At the r²SCAN+rVV10 with HSE06 band edges level, the phosphorene/PbI2 vdW heterojunction (remark: this method failed a lab check: barrier for holes) shows a hole barrier from PbI2 into phosphorene of -1.41 eV.

At the r²SCAN+rVV10 with HSE06 band edges level, the HfNBr/ZrNCl vdW heterojunction (remark: this method failed a lab check: barrier for holes) shows a hole barrier from ZrNCl into HfNBr of -0.433 eV.

At the r²SCAN+rVV10 with HSE06 band edges level, Ca(OH)2 on PtSeS (remark: this method failed a lab check: barrier for holes) shows a hole barrier from PtSeS into Ca(OH)2 of -0.478 eV.

At the r²SCAN+rVV10 with HSE06 band edges level, the MoSi2N4/Bi2Se3 vdW heterojunction (remark: this method failed a lab check: barrier for holes) shows a hole barrier from Bi2Se3 into MoSi2N4 of -0.335 eV.

According to r²SCAN+rVV10 with HSE06 band edges, the SnSe2/WSe2 vdW heterojunction (remark: this method failed a lab check: barrier for holes) has a hole barrier from WSe2 into SnSe2 of 1.23 eV.

At the r²SCAN+rVV10 with HSE06 band edges level, the BiOCl/InSe vdW heterojunction (remark: this method failed a lab check: barrier for holes) shows a hole barrier from InSe into BiOCl of 1.71 eV.

According to r²SCAN+rVV10 with HSE06 band edges, the CaI2/GeS vdW heterojunction (remark: this method failed a lab check: barrier for holes) has a hole barrier from GeS into CaI2 of 1.64 eV.

At the r²SCAN+rVV10 with HSE06 band edges level, the In2Se3-oct/SnS2 vdW heterojunction (remark: this method failed a lab check: barrier for holes) shows a hole barrier from SnS2 into In2Se3-oct of -0.491 eV.

According to r²SCAN+rVV10 with HSE06 band edges, the PbI2/MoSTe vdW heterojunction (remark: this method failed a lab check: barrier for holes) has a hole barrier from MoSTe into PbI2 of 2.04 eV.

According to r²SCAN+rVV10 with HSE06 band edges, Mo0.25W0.75Te2 on WSSe (remark: this method failed a lab check: barrier for holes) has a hole barrier from WSSe into Mo0.25W0.75Te2 of -0.385 eV.

At the r²SCAN+rVV10 with HSE06 band edges level, MgBr2 on BiITe (remark: this method failed a lab check: barrier for holes) shows a hole barrier from BiITe into MgBr2 of 2.29 eV.

At the r²SCAN+rVV10 with HSE06 band edges level, the WSTe/MoTe2 vdW heterojunction (remark: this method failed a lab check: barrier for holes) shows a hole barrier from MoTe2 into WSTe of -0.412 eV.